Computed values

When the (112) surface of NaCaBiO4 (space group Pnma) is calculated with DFT (r2SCAN), the surface energy is 0.9 J/m².
We ran DFT (r2SCAN) on a (101) slab of TcMn2Fe (space group Pmmm) and found that its surface energy is 2.3 J/m².
We ran DFT (r2SCAN) on a (103) slab of FeRhAl2 (space group P4/mmm) and found that its surface energy is 2.2 J/m².
When a (10-17) slab of La2SnS (space group R-3m) is calculated with r2SCAN+rVV10, the surface energy is 0.9 J/m².
We ran DFT (r2SCAN) on a (0001) slab of NbV2C2Se2 (space group P-3m1) and found that its surface energy is 0.1 J/m².
When a (20-23) slab of SrHgSn (space group P6_3mc) is calculated with DFT (r2SCAN), the surface energy is 0.7 J/m².
When the (001) surface of MnCu2 (space group P4/nmm) is calculated with DFT (r2SCAN), the surface energy is 1.9 J/m².
We ran r2SCAN+rVV10 on a (01-1) slab of Tl2Re3Cl18 (space group P1) (remark: may be polar) and found that its surface energy is 0.1 J/m².
When a (2-1-11) slab of Zr9CoPd9Pb8Bi (space group P31m) is calculated with DFT (r2SCAN), the surface energy is 1.4 J/m².
We ran DFT (r2SCAN) on a (01-11) slab of Pt3AlO2 (space group P-3m1) and found that its surface energy is 1.7 J/m².
We ran r2SCAN+rVV10 on a (011) slab of CsAgMoS4 (space group P2) and found that its surface energy is 0.2 J/m².
We ran DFT (r2SCAN) on a (10-1) slab of La10ThCoNiSb11 (space group P1) and found that its surface energy is 0.9 J/m².
When the (130) surface of SrHfSe3 (space group Cmcm) is calculated with r2SCAN+rVV10, the surface energy is 0.6 J/m².
We ran r2SCAN+rVV10 on a (0001) slab of MgCd2As2 (space group P-3m1) and found that its surface energy is 0.7 J/m².
We ran DFT (r2SCAN) on a (22-41) slab of Ni12Ga7GeAs4 (space group P-6m2) (spin-restricted) and found that its surface energy is 1.3 J/m².
We ran r2SCAN+rVV10 on the (11-1) surface of Cu3In3Ga2P2S6 (space group Cm) and found that its surface energy is 0.7 J/m².
When a (001) slab of CuZnSiPSe2 (space group I-42d) is calculated with r2SCAN+rVV10, the surface energy is 0.5 J/m².
When the (012) surface of TeS2 (space group P212121) is calculated with r2SCAN+D4 (remark: perhaps lowered by a distortion), the surface energy is 0.2 J/m².
When the (120) surface of Ti2P (space group Pnnm) is calculated with DFT (r2SCAN), the surface energy is 2.3 J/m².
We ran DFT (r2SCAN) on a (100) slab of Ru2WReO8 (space group Pnn2) and found that its surface energy is 1.8 J/m².
When a (10-11) slab of hcp Fe (space group P6_3/mmc) is calculated with DFT (r2SCAN) (remark: perhaps lowered by a distortion), the surface energy is 1.6 J/m². Measurements on Fe (δ, Im-3m) find a mean surface energy of 1.91 J/m² (at melting point, in argon, zero creep).
When a (10-11) slab of HfTaFe6 (space group P-6m2) is calculated with DFT (r2SCAN), the surface energy is 2.6 J/m².
When a (301) slab of ordered Cs0.5Li0.5F (space group I4/mcm) is calculated with DFT (r2SCAN) (remark: perhaps lowered by a distortion), the surface energy is 0.0 J/m².
When a (01-11) slab of Na2In3Bi3 (space group P3m1) is calculated with DFT (r2SCAN), the surface energy is 0.4 J/m².